Calculations on an O atom (bonded to 2 In and 2 Zn; 3.66 Å from the defect) at interstitial H (charge -1; as a hydroxyl; nearest metals Zn at 2.5 Å, Zn at 2.6 Å, Ga at 2.7 Å, Zn at 2.8 Å and Ga at 3.2 Å) in amorphous InGaZnO4 (cooled at 3 K/ps) with DFT (r2SCAN) (remark: not checked against measurements; a learned potential made the glass; metals trap two of the electrons, and in HSE06 such forms are almost never as stable as charge +1; includes a lasting rearrangement of the glass; without the cell's charged background, about 0.2 eV higher per unit of positive charge; with the core hole its sign may differ) yield an O 1s binding energy shift without final-state effects, relative to the O average in the defect-free film of -0.59 eV and a defect-induced initial-state shift in the O 1s binding energy of the same atom of -0.11 eV. With DFT (r2SCAN), we obtain for an O atom (bonded to 3 Ga; 2.66 Å from the defect) at an O vacancy (charge 0; the missing O was bonded to 4 Ga; nearest metals Ga at 1.5 Å, Ga at 1.8 Å, Ga at 2.3 Å, Ga at 2.3 Å and Ga at 3.4 Å) in amorphous Ga2O3 (remark: not checked against measurements; a learned potential made the glass; with the core hole its sign may differ) an O 1s binding energy shift without final-state effects, relative to the O average in the defect-free film of -0.53 eV and a defect-induced initial-state shift in the O 1s binding energy of the same atom of -0.25 eV. Calculations on an O atom (bonded to 4 In; 3.04 Å from the defect) at an O vacancy holding one H (charge +1; as H on metal; the missing O was bonded to 4 In; nearest metals In at 2.1 Å, In at 2.2 Å, In at 2.6 Å, In at 3.0 Å and In at 3.5 Å) in amorphous indium-zinc oxide (2:1 In:Zn) with DFT (r2SCAN) (remark: not checked against measurements; a learned potential made the glass; without the cell's charged background, about 0.2 eV higher per unit of positive charge; with the core hole its sign may differ) yield an O 1s binding energy shift without final-state effects, relative to the O average in the defect-free film of 0.08 eV and a defect-induced initial-state shift in the O 1s binding energy of the same atom of 0.01 eV. With DFT (r2SCAN), we obtain for an O atom (bonded to 4 Zn; 3.17 Å from the defect) at an O vacancy (charge +2; the missing O was bonded to 1 In, 1 Ga and 2 Zn; nearest metals Zn at 2.0 Å, Zn at 2.3 Å, In at 2.6 Å, Ga at 2.6 Å and In at 3.3 Å) in amorphous In-Ga-Zn oxide (In:Ga:Zn = 3:1:2) (remark: not checked against measurements; a learned potential made the glass; without the cell's charged background, about 0.2 eV higher per unit of positive charge; with the core hole its sign may differ) an O 1s binding energy shift without final-state effects, relative to the O average in the defect-free film of 0.25 eV and a defect-induced initial-state shift in the O 1s binding energy of the same atom of 0.25 eV.